Relaxed structures from a DFT study of La on Zr's site next to a vacancy of O in HfZrO4 (Pc)

They can include metastable forms and reference structures, such as a clean host or a free molecule. Learned potentials proposed many of the starting structures, and made any amorphous part.

A periodic cell (Hf24LaO95Zr23, charge -3), relaxed in HSE06:
143
Lattice="-5.2731 -10.1022 5.0861 -5.25 5.0511 -10.1482 5.2808 -5.0511 -10.1641" pbc="T T T"
La 0.056 -1.424 -17.763
O -1.421 -4.895 -16.494
O -1.404 0.219 -16.44
O -0.761 -2.237 -15.691
Hf 0.232 -3.925 -15.288
Hf -2.433 -6.231 -15.224
Hf -2.429 -1.179 -15.22
O -3.808 -5.215 -13.959
O -1.172 -4.855 -13.97
O -3.839 -0.19 -13.986
O -1.165 0.174 -13.962
O -4.538 -7.88 -13.411
O -1.902 -7.197 -13.416
O -4.555 -2.867 -13.419
O 0.735 -2.89 -13.411
O -1.97 -2.122 -13.309
Zr -2.77 1.165 -12.756
Zr -2.728 -8.879 -12.662
Zr -5.396 -6.216 -12.669
Zr -0.125 -6.213 -12.698
Zr -2.777 -3.852 -12.678
Zr 2.504 -3.875 -12.687
Zr -0.126 -1.206 -12.712
O 3.86 -4.898 -11.453
O -1.347 -9.883 -11.401
O -4.036 -5.195 -11.4
O 1.23 -5.224 -11.414
O -1.394 -4.85 -11.421
O -3.993 -0.181 -11.43
O -1.381 0.206 -11.434
O -3.899 -10.165 -11.327
O -3.381 2.285 -11.161
O -3.348 -7.823 -10.872
O -5.957 -7.224 -10.876
O -0.707 -7.222 -10.878
O 1.946 -2.868 -10.868
O -5.963 -2.196 -10.883
O -0.675 -2.188 -10.873
O -3.326 -2.864 -10.846
Hf -2.421 -11.25 -10.153
Hf 0.188 -8.915 -10.164
Hf 2.824 -6.223 -10.16
Hf -2.41 -1.17 -10.183
Hf -5.072 -8.908 -10.14
Hf -2.445 -6.186 -10.141
Hf 0.199 -3.87 -10.14
Hf -5.069 -3.841 -10.099
Hf -4.908 1.222 -10.091
O 3.998 -4.794 -8.953
O -6.507 0.205 -8.975
O -3.82 -10.286 -8.85
O -1.201 -9.918 -8.879
O 1.417 -5.257 -8.895
O -3.823 -5.223 -8.862
O -6.444 -4.873 -8.865
O -1.187 -4.863 -8.891
O -3.836 -0.291 -8.924
O -1.186 0.156 -8.914
O -7.151 -7.252 -8.39
O 3.234 -7.292 -8.405
O 0.735 -2.871 -8.353
O -1.899 -2.19 -8.358
O -1.923 -12.29 -8.345
O 0.663 -7.953 -8.34
O -4.556 -7.92 -8.317
O -1.934 -7.226 -8.347
O -4.549 -2.857 -8.3
O -7.173 -2.169 -8.349
Zr -0.149 -11.298 -7.619
Zr -2.785 -8.916 -7.599
Zr 2.461 -8.941 -7.642
Zr -5.444 -6.232 -7.574
Zr -0.154 -6.238 -7.627
Zr -8.026 -3.851 -7.572
Zr 2.528 -3.898 -7.632
Zr -2.804 -3.828 -7.59
Zr -0.149 -1.171 -7.62
Zr -5.397 -1.034 -7.616
Zr -2.913 1.161 -7.628
O 1.232 -5.244 -6.37
O -1.408 -4.893 -6.368
O -4.034 -10.304 -6.325
O 1.203 -10.286 -6.341
O -1.414 -9.922 -6.332
O -4.056 -5.253 -6.323
O -9.346 -5.187 -6.321
O -6.699 -4.892 -6.31
O -3.913 -0.344 -6.264
O -1.341 0.179 -6.326
O -3.4 2.273 -5.857
O -0.72 -12.296 -5.806
O -3.351 -7.916 -5.794
O 1.901 -7.909 -5.814
O -0.724 -7.251 -5.812
O 1.93 -2.858 -5.818
O -8.622 -2.818 -5.809
O -5.977 -2.191 -5.774
O -0.717 -2.225 -5.849
O -5.999 -7.265 -5.748
O -3.298 -2.928 -5.73
Hf 0.176 -13.972 -5.052
Hf -2.444 -11.284 -5.06
Hf -5.085 -8.948 -5.071
Hf 0.185 -8.917 -5.077
Hf -2.454 -6.22 -5.084
Hf -5.103 -3.872 -5.068
Hf 0.191 -3.886 -5.124
Hf -2.395 -1.189 -5.06
Hf -7.765 -6.354 -4.951
O -1.191 -4.877 -3.857
O -3.822 -10.278 -3.802
O -1.191 -9.919 -3.808
O -3.813 -5.244 -3.797
O -8.98 -5.077 -3.839
O -6.407 -4.872 -3.772
O -3.799 -0.183 -3.786
O -1.158 0.152 -3.8
O 0.701 -2.865 -3.371
O -4.565 -7.936 -3.261
O -1.923 -7.242 -3.291
O -4.572 -2.861 -3.259
O -1.926 -12.255 -3.244
O -1.901 -2.19 -3.22
O -7.193 -7.177 -3.134
Zr -2.781 -8.915 -2.527
Zr -5.396 -6.239 -2.512
Zr -0.167 -6.212 -2.539
Zr -2.789 -3.873 -2.541
Zr -0.1 -1.212 -2.495
O -1.463 -4.937 -1.353
O -4.024 -10.301 -1.257
O -1.413 -9.904 -1.25
O -4.046 -5.227 -1.245
O -3.357 -7.91 -0.743
O -5.968 -7.222 -0.662
O -3.369 -2.852 -0.741
O -0.688 -2.191 -0.633
Hf -2.453 -11.281 -0.002
Hf -5.087 -8.939 0.004
Hf -2.448 -6.215 -0.008
O -3.806 -10.275 1.282
O -3.865 -5.25 1.266
O -4.568 -7.922 1.816

A periodic cell (Hf24LaO95Zr23, charge +2, net moment 1 μB), relaxed in HSE06:
143
Lattice="-5.2731 -10.1022 5.0861 -5.25 5.0511 -10.1482 5.2808 -5.0511 -10.1641" pbc="T T T"
La 0.002 -1.312 -17.767
O -1.372 -4.89 -16.513
O -1.361 0.183 -16.434
O -3.22 -2.806 -15.973
O -0.982 -2.404 -15.803
Hf -2.439 -6.233 -15.23
Hf 0.221 -3.997 -15.172
Hf -2.458 -1.057 -15.145
O -3.8 -5.224 -13.966
O -1.181 -4.886 -13.941
O -3.827 -0.142 -13.915
O -1.169 0.204 -13.922
O -1.891 -7.237 -13.451
O -4.528 -2.874 -13.452
O 0.73 -2.862 -13.474
O -4.545 -7.903 -13.422
O -1.941 -2.121 -13.316
Zr -2.749 -8.879 -12.671
Zr -0.14 -6.255 -12.656
Zr -5.396 -6.237 -12.661
Zr 2.512 -3.868 -12.673
Zr -2.764 -3.848 -12.665
Zr -0.138 -1.192 -12.659
Zr -2.754 1.225 -12.647
O -1.369 -9.927 -11.411
O -4.036 -5.193 -11.412
O 1.235 -5.232 -11.412
O -1.389 -4.86 -11.404
O 3.872 -4.896 -11.443
O -4.025 -0.25 -11.416
O -1.407 0.201 -11.367
O -3.928 -10.165 -11.325
O -3.35 -7.821 -10.893
O -5.97 -7.219 -10.853
O -0.716 -7.246 -10.877
O -3.329 -2.843 -10.854
O 1.908 -2.849 -10.904
O -5.989 -2.192 -10.902
O -3.401 2.205 -10.86
O -0.716 -2.173 -10.822
Hf -5.141 1.061 -10.337
Hf -2.463 -11.246 -10.154
Hf 0.19 -8.927 -10.155
Hf 2.81 -6.227 -10.161
Hf -5.053 -8.878 -10.116
Hf -2.445 -6.194 -10.129
Hf -5.072 -3.855 -10.149
Hf 0.193 -3.886 -10.146
Hf -2.425 -1.171 -10.118
O -1.201 -9.947 -8.899
O 1.421 -5.266 -8.875
O -3.825 -5.192 -8.875
O -6.447 -4.848 -8.879
O -1.193 -4.844 -8.872
O 3.993 -4.797 -8.943
O -6.414 0.195 -8.909
O -3.827 -10.282 -8.843
O -3.85 0.206 -8.844
O -1.14 0.163 -8.842
O 3.315 -7.347 -8.455
O -1.918 -12.318 -8.406
O 0.735 -2.893 -8.351
O -4.508 -2.777 -8.385
O -7.171 -2.161 -8.355
O 0.699 -7.956 -8.326
O -4.536 -7.896 -8.33
O -7.189 -7.21 -8.32
O -1.912 -7.222 -8.333
O -1.94 -2.126 -8.299
Zr 2.481 -8.963 -7.671
Zr -0.161 -11.292 -7.607
Zr -2.78 -8.912 -7.591
Zr -5.407 -6.211 -7.611
Zr -0.138 -6.237 -7.612
Zr -2.762 -3.864 -7.598
Zr 2.521 -3.889 -7.616
Zr -8.045 -3.846 -7.607
Zr -5.408 -1.176 -7.583
Zr -0.091 -1.23 -7.599
Zr -2.572 1.127 -7.486
O 1.219 -10.253 -6.351
O -4.045 -10.282 -6.312
O -1.416 -9.931 -6.335
O -9.295 -5.213 -6.34
O -4.032 -5.234 -6.346
O 1.247 -5.236 -6.319
O -1.392 -4.887 -6.345
O -6.657 -4.836 -6.342
O -3.957 -0.22 -6.317
O -1.348 0.117 -6.276
O -3.616 2.314 -6.023
O -0.739 -12.304 -5.83
O -3.335 -7.913 -5.785
O -0.643 -7.259 -5.786
O -5.99 -7.241 -5.8
O -3.333 -2.897 -5.776
O 1.925 -2.856 -5.787
O -8.629 -2.817 -5.832
O -5.963 -2.188 -5.809
O -0.707 -2.227 -5.794
Hf 0.174 -13.965 -5.066
Hf -2.46 -11.288 -5.058
Hf 0.156 -8.979 -5.053
Hf -5.08 -8.92 -5.066
Hf -7.709 -6.204 -5.114
Hf -2.441 -6.227 -5.081
Hf -5.086 -3.89 -5.074
Hf 0.192 -3.88 -5.059
Hf -2.426 -1.249 -5.028
O -9.008 -5.119 -3.866
O -3.815 -10.276 -3.791
O -1.185 -9.931 -3.812
O -3.827 -5.248 -3.822
O -6.432 -4.917 -3.804
O -1.199 -4.893 -3.822
O -3.814 -0.192 -3.786
O -1.185 0.157 -3.796
O -4.611 -7.924 -3.258
O -1.934 -7.253 -3.283
O -7.402 -7.239 -3.291
O -4.563 -2.874 -3.278
O -1.935 -12.263 -3.242
O 0.695 -2.881 -3.228
O -1.914 -2.203 -3.233
Zr -0.168 -6.282 -2.579
Zr -2.826 -3.879 -2.555
Zr -2.798 -8.927 -2.525
Zr -5.437 -6.237 -2.527
Zr -0.134 -1.174 -2.515
O -1.423 -9.901 -1.263
O -4.066 -5.264 -1.272
O -1.423 -4.884 -1.3
O -4.038 -10.289 -1.244
O -6.148 -7.368 -0.826
O -3.372 -2.87 -0.754
O -3.398 -7.896 -0.734
O -0.678 -2.182 -0.637
Hf -2.455 -11.272 0.004
Hf -5.085 -8.941 0.031
Hf -2.467 -6.258 -0.007
O -3.837 -5.249 1.247
O -3.833 -10.274 1.277
O -4.564 -7.9 1.784

A periodic cell (Hf24LaO95Zr23, charge +1), relaxed in HSE06:
143
Lattice="-5.2731 -10.1022 5.0861 -5.25 5.0511 -10.1482 5.2808 -5.0511 -10.1641" pbc="T T T"
La 0.003 -1.336 -17.743
O -1.381 -4.855 -16.505
O -1.389 0.18 -16.442
O -0.775 -2.267 -15.724
Hf -2.444 -6.223 -15.234
Hf 0.204 -3.918 -15.17
Hf -2.446 -1.189 -15.193
O -3.809 -5.231 -13.965
O -3.824 -0.178 -13.951
O -1.183 -4.878 -13.948
O -1.184 0.194 -13.925
O -1.893 -7.232 -13.455
O -4.55 -7.905 -13.424
O -4.551 -2.888 -13.434
O 0.735 -2.885 -13.407
O -1.954 -2.146 -13.319
Zr -2.754 -8.878 -12.676
Zr -5.406 -6.231 -12.673
Zr -0.139 -6.242 -12.67
Zr -2.777 -3.867 -12.668
Zr 2.516 -3.875 -12.666
Zr -0.146 -1.192 -12.68
Zr -2.756 1.186 -12.685
O -1.366 -9.924 -11.422
O -4.043 -5.198 -11.41
O 1.235 -5.24 -11.412
O -1.393 -4.863 -11.409
O 3.874 -4.914 -11.44
O -4.019 -0.259 -11.437
O -1.409 0.197 -11.374
O -3.922 -10.167 -11.331
O -3.359 -7.827 -10.895
O -5.975 -7.227 -10.857
O -0.722 -7.247 -10.889
O 1.921 -2.865 -10.878
O -5.985 -2.184 -10.897
O -3.399 2.195 -10.871
O -3.328 -2.853 -10.845
O -0.717 -2.175 -10.826
Hf -5.133 1.051 -10.345
Hf -2.454 -11.249 -10.163
Hf 0.187 -8.926 -10.163
Hf -5.077 -8.902 -10.125
Hf -2.452 -6.202 -10.135
Hf 2.808 -6.233 -10.15
Hf -5.078 -3.85 -10.147
Hf 0.194 -3.887 -10.15
Hf -2.422 -1.179 -10.124
O -3.832 -10.292 -8.85
O -1.207 -9.945 -8.905
O 1.415 -5.266 -8.883
O -3.832 -5.192 -8.876
O -6.449 -4.851 -8.877
O -1.199 -4.848 -8.875
O 3.994 -4.804 -8.943
O -6.406 0.207 -8.909
O -3.841 0.189 -8.862
O -1.135 0.15 -8.844
O -1.92 -12.322 -8.409
O 3.277 -7.327 -8.412
O -4.519 -2.77 -8.38
O 0.66 -7.95 -8.349
O -4.552 -7.908 -8.337
O -7.195 -7.219 -8.323
O -1.938 -7.222 -8.342
O 0.723 -2.898 -8.349
O -7.177 -2.155 -8.347
O -1.946 -2.127 -8.298
Zr -0.169 -11.295 -7.614
Zr -2.789 -8.917 -7.597
Zr 2.431 -8.932 -7.613
Zr -5.414 -6.222 -7.613
Zr -0.154 -6.238 -7.608
Zr -2.773 -3.86 -7.601
Zr 2.52 -3.904 -7.615
Zr -8.045 -3.845 -7.602
Zr -5.413 -1.154 -7.58
Zr -0.089 -1.239 -7.591
Zr -2.571 1.111 -7.494
O -4.05 -10.293 -6.32
O 1.206 -10.301 -6.347
O -1.419 -9.932 -6.345
O -9.299 -5.221 -6.341
O -4.044 -5.229 -6.347
O 1.23 -5.24 -6.341
O -1.409 -4.875 -6.349
O -6.662 -4.842 -6.343
O -3.971 -0.199 -6.325
O -1.344 0.12 -6.274
O -3.509 2.289 -6.008
O -0.743 -12.317 -5.835
O -3.362 -7.915 -5.796
O 1.883 -7.909 -5.819
O -0.731 -7.25 -5.796
O -5.991 -7.243 -5.799
O -3.343 -2.886 -5.776
O 1.913 -2.851 -5.794
O -8.621 -2.831 -5.821
O -5.972 -2.179 -5.814
O -0.711 -2.228 -5.788
Hf 0.173 -13.974 -5.062
Hf -2.454 -11.287 -5.056
Hf -5.085 -8.93 -5.071
Hf 0.172 -8.939 -5.086
Hf -7.715 -6.216 -5.117
Hf -2.46 -6.228 -5.091
Hf -5.097 -3.882 -5.076
Hf 0.196 -3.897 -5.071
Hf -2.435 -1.237 -5.025
O -9.005 -5.123 -3.866
O -3.818 -10.28 -3.795
O -1.195 -9.929 -3.811
O -3.841 -5.241 -3.821
O -6.435 -4.916 -3.809
O -1.209 -4.892 -3.831
O -3.805 -0.184 -3.785
O -1.175 0.153 -3.794
O -4.611 -7.928 -3.26
O -7.394 -7.248 -3.294
O -1.951 -7.245 -3.28
O -4.565 -2.869 -3.282
O -1.938 -12.268 -3.241
O 0.691 -2.903 -3.23
O -1.916 -2.202 -3.23
Zr -0.172 -6.28 -2.593
Zr -2.828 -3.88 -2.559
Zr -2.791 -8.93 -2.531
Zr -5.431 -6.236 -2.532
Zr -0.131 -1.186 -2.516
O -1.421 -9.902 -1.261
O -4.057 -5.265 -1.274
O -1.42 -4.883 -1.307
O -4.034 -10.287 -1.246
O -6.096 -7.341 -0.809
O -3.37 -2.873 -0.754
O -3.378 -7.9 -0.722
O -0.678 -2.192 -0.616
Hf -2.455 -11.279 0.003
Hf -5.076 -8.937 0.032
Hf -2.467 -6.246 0.003
O -3.831 -10.282 1.28
O -3.843 -5.239 1.255
O -4.562 -7.907 1.791

A periodic cell (Hf24LaO95Zr23, net moment 1 μB), relaxed in HSE06:
143
Lattice="-5.2731 -10.1022 5.0861 -5.25 5.0511 -10.1482 5.2808 -5.0511 -10.1641" pbc="T T T"
La 0.027 -1.36 -17.763
O -1.388 -4.865 -16.499
O -1.402 0.199 -16.434
O -0.772 -2.258 -15.725
Hf -2.44 -6.222 -15.233
Hf 0.207 -3.91 -15.187
Hf -2.442 -1.178 -15.197
O -3.807 -5.223 -13.963
O -3.823 -0.17 -13.957
O -1.18 -4.871 -13.948
O -1.181 0.194 -13.928
O -4.547 -7.899 -13.421
O -1.894 -7.222 -13.444
O -4.55 -2.874 -13.426
O 0.734 -2.887 -13.404
O -1.956 -2.139 -13.316
Zr -2.746 -8.875 -12.669
Zr -5.405 -6.23 -12.67
Zr -0.134 -6.236 -12.674
Zr -2.776 -3.863 -12.669
Zr 2.512 -3.869 -12.673
Zr -0.139 -1.191 -12.683
Zr -2.758 1.182 -12.684
O -1.357 -9.907 -11.42
O -4.043 -5.2 -11.411
O 1.238 -5.233 -11.415
O -1.393 -4.861 -11.409
O 3.88 -4.895 -11.45
O -4.014 -0.226 -11.439
O -1.393 0.193 -11.389
O -3.911 -10.165 -11.329
O -3.358 -7.825 -10.89
O -5.972 -7.225 -10.853
O -0.716 -7.243 -10.886
O 1.935 -2.866 -10.872
O -5.974 -2.185 -10.885
O -3.355 2.181 -10.856
O -3.333 -2.863 -10.843
O -0.692 -2.186 -10.844
Hf -2.446 -11.251 -10.162
Hf 0.193 -8.924 -10.161
Hf 2.821 -6.226 -10.156
Hf -5.087 1.097 -10.243
Hf -5.077 -8.908 -10.129
Hf -2.446 -6.203 -10.136
Hf -5.082 -3.861 -10.14
Hf 0.2 -3.882 -10.144
Hf -2.424 -1.186 -10.147
O -1.202 -9.934 -8.896
O 1.422 -5.262 -8.882
O -3.828 -5.213 -8.877
O -6.452 -4.864 -8.875
O -1.191 -4.856 -8.875
O 3.999 -4.798 -8.948
O -3.805 -0.086 -8.903
O -6.42 0.172 -8.892
O -1.154 0.16 -8.867
O -3.83 -10.291 -8.849
O -1.922 -12.305 -8.382
O 3.267 -7.328 -8.428
O 0.661 -7.95 -8.343
O -4.552 -7.914 -8.331
O -7.191 -7.22 -8.321
O -1.935 -7.222 -8.339
O 0.727 -2.885 -8.346
O -4.543 -2.839 -8.343
O -7.18 -2.174 -8.347
O -1.926 -2.16 -8.32
Zr -0.162 -11.292 -7.612
Zr -2.783 -8.917 -7.598
Zr 2.446 -8.934 -7.613
Zr -5.411 -6.226 -7.607
Zr -0.148 -6.239 -7.607
Zr -8.048 -3.855 -7.601
Zr -2.774 -3.863 -7.604
Zr 2.522 -3.901 -7.616
Zr -5.41 -1.174 -7.593
Zr -0.112 -1.217 -7.602
Zr -2.685 1.112 -7.588
O -4.04 -10.292 -6.319
O 1.208 -10.295 -6.342
O -1.413 -9.926 -6.338
O -9.296 -5.232 -6.337
O -4.037 -5.234 -6.338
O 1.226 -5.233 -6.342
O -1.405 -4.868 -6.341
O -6.661 -4.847 -6.337
O -4.003 -0.195 -6.335
O -1.391 0.164 -6.31
O -3.464 2.282 -5.957
O -0.729 -12.305 -5.819
O -3.351 -7.913 -5.791
O 1.889 -7.902 -5.819
O -5.976 -7.24 -5.792
O -0.725 -7.245 -5.793
O -3.338 -2.872 -5.785
O -8.619 -2.831 -5.82
O 1.913 -2.846 -5.795
O -5.973 -2.184 -5.799
O -0.71 -2.203 -5.794
Hf 0.179 -13.973 -5.063
Hf -2.449 -11.284 -5.054
Hf -5.079 -8.93 -5.07
Hf 0.178 -8.929 -5.079
Hf -7.704 -6.218 -5.095
Hf -2.453 -6.224 -5.08
Hf -5.084 -3.877 -5.071
Hf 0.196 -3.881 -5.075
Hf -2.437 -1.205 -5.049
O -8.988 -5.11 -3.864
O -3.82 -10.276 -3.796
O -1.193 -9.922 -3.806
O -3.823 -5.23 -3.811
O -6.42 -4.903 -3.803
O -1.198 -4.88 -3.82
O -3.808 -0.182 -3.794
O -1.182 0.164 -3.809
O -4.593 -7.923 -3.259
O -7.321 -7.233 -3.267
O -1.942 -7.234 -3.269
O -4.56 -2.864 -3.276
O -1.936 -12.261 -3.237
O 0.705 -2.884 -3.247
O -1.916 -2.191 -3.249
Zr -0.162 -6.252 -2.566
Zr -2.79 -8.921 -2.527
Zr -5.421 -6.235 -2.524
Zr -2.804 -3.87 -2.543
Zr -0.139 -1.184 -2.523
O -4.048 -10.28 -1.251
O -1.425 -9.905 -1.255
O -4.042 -5.253 -1.266
O -1.41 -4.866 -1.279
O -6.04 -7.279 -0.752
O -3.372 -2.859 -0.753
O -3.366 -7.902 -0.72
O -0.684 -2.185 -0.657
Hf -2.459 -11.279 0.007
Hf -5.088 -8.926 0.019
Hf -2.455 -6.234 0.003
O -3.834 -10.277 1.275
O -3.841 -5.239 1.261
O -4.569 -7.913 1.801

A periodic cell (Hf24LaO95Zr23, charge -1), relaxed in HSE06:
143
Lattice="-5.2731 -10.1022 5.0861 -5.25 5.0511 -10.1482 5.2808 -5.0511 -10.1641" pbc="T T T"
La 0.039 -1.372 -17.773
O -1.391 -4.873 -16.502
O -1.415 0.213 -16.426
O -0.771 -2.251 -15.719
Hf -2.437 -6.223 -15.234
Hf 0.215 -3.908 -15.215
Hf -2.441 -1.176 -15.201
O -3.807 -5.221 -13.963
O -1.178 -4.865 -13.957
O -3.826 -0.173 -13.961
O -1.179 0.189 -13.934
O -4.548 -7.895 -13.418
O -1.898 -7.213 -13.438
O -4.552 -2.869 -13.421
O 0.732 -2.891 -13.407
O -1.96 -2.134 -13.312
Zr -2.742 -8.872 -12.664
Zr -5.406 -6.228 -12.669
Zr -0.131 -6.229 -12.683
Zr -2.778 -3.861 -12.672
Zr 2.508 -3.869 -12.678
Zr -0.134 -1.195 -12.691
Zr -2.763 1.173 -12.69
O 3.878 -4.889 -11.452
O -1.355 -9.901 -11.419
O -4.043 -5.204 -11.41
O 1.237 -5.231 -11.415
O -1.393 -4.861 -11.413
O -4.003 -0.217 -11.434
O -1.38 0.193 -11.404
O -3.906 -10.163 -11.325
O -3.357 -7.824 -10.885
O -5.97 -7.224 -10.853
O -0.715 -7.241 -10.887
O 1.942 -2.868 -10.868
O -5.971 -2.193 -10.88
O -0.68 -2.193 -10.858
O -3.325 2.176 -10.88
O -3.333 -2.875 -10.841
Hf -2.443 -11.254 -10.16
Hf 0.191 -8.923 -10.162
Hf 2.825 -6.225 -10.157
Hf -2.42 -1.191 -10.168
Hf -5.036 1.139 -10.158
Hf -5.08 -8.91 -10.132
Hf -2.444 -6.2 -10.139
Hf -5.083 -3.863 -10.131
Hf 0.202 -3.879 -10.139
O 3.997 -4.791 -8.951
O -1.203 -9.929 -8.892
O 1.421 -5.262 -8.883
O -3.827 -5.222 -8.875
O -6.454 -4.872 -8.874
O -1.188 -4.864 -8.878
O -3.804 -0.211 -8.918
O -6.454 0.152 -8.905
O -1.173 0.162 -8.885
O -3.83 -10.292 -8.848
O -1.925 -12.297 -8.366
O 3.25 -7.32 -8.428
O 0.659 -7.954 -8.341
O -4.554 -7.919 -8.327
O -7.187 -7.226 -8.325
O -1.935 -7.225 -8.341
O -4.556 -2.865 -8.32
O 0.729 -2.878 -8.345
O -7.182 -2.186 -8.348
O -1.913 -2.183 -8.337
Zr -0.159 -11.294 -7.614
Zr -2.782 -8.92 -7.598
Zr 2.454 -8.938 -7.622
Zr -5.415 -6.23 -7.601
Zr -0.148 -6.242 -7.61
Zr -8.049 -3.857 -7.601
Zr -2.779 -3.86 -7.602
Zr 2.52 -3.899 -7.617
Zr -5.408 -1.156 -7.607
Zr -0.135 -1.2 -7.607
Zr -2.769 1.14 -7.647
O -4.035 -10.296 -6.32
O 1.21 -10.293 -6.341
O -1.411 -9.925 -6.336
O -9.302 -5.235 -6.331
O -4.039 -5.239 -6.333
O 1.223 -5.234 -6.346
O -6.669 -4.855 -6.333
O -1.407 -4.875 -6.343
O -3.998 -0.222 -6.325
O -1.394 0.167 -6.317
O -3.44 2.277 -5.919
O -0.724 -12.3 -5.81
O -3.347 -7.916 -5.791
O 1.892 -7.904 -5.818
O -5.968 -7.238 -5.784
O -0.724 -7.247 -5.796
O -3.329 -2.879 -5.779
O -8.619 -2.831 -5.82
O 1.914 -2.849 -5.793
O -5.974 -2.185 -5.793
O -0.714 -2.208 -5.805
Hf 0.179 -13.973 -5.062
Hf -2.448 -11.284 -5.054
Hf -5.08 -8.934 -5.071
Hf 0.182 -8.925 -5.076
Hf -7.707 -6.227 -5.076
Hf -2.452 -6.225 -5.076
Hf -5.081 -3.87 -5.071
Hf 0.194 -3.878 -5.081
Hf -2.433 -1.188 -5.065
O -8.98 -5.096 -3.86
O -3.825 -10.274 -3.798
O -1.193 -9.92 -3.806
O -3.817 -5.23 -3.805
O -6.413 -4.89 -3.799
O -1.194 -4.877 -3.823
O -3.809 -0.182 -3.796
O -1.186 0.167 -3.808
O -4.584 -7.924 -3.261
O -7.277 -7.217 -3.255
O -1.938 -7.235 -3.269
O -4.561 -2.862 -3.271
O 0.708 -2.877 -3.263
O -1.936 -12.256 -3.234
O -1.914 -2.188 -3.248
Zr -2.79 -8.918 -2.525
Zr -5.418 -6.235 -2.524
Zr -0.16 -6.232 -2.546
Zr -2.792 -3.871 -2.536
Zr -0.142 -1.189 -2.521
O -4.046 -10.287 -1.255
O -1.424 -9.907 -1.253
O -4.045 -5.247 -1.261
O -1.424 -4.883 -1.285
O -3.367 -7.909 -0.725
O -6.018 -7.257 -0.729
O -3.372 -2.857 -0.748
O -0.68 -2.18 -0.654
Hf -2.462 -11.281 0.008
Hf -5.099 -8.932 0.006
Hf -2.454 -6.229 -0.003
O -3.837 -10.279 1.274
O -3.85 -5.245 1.263
O -4.577 -7.92 1.806
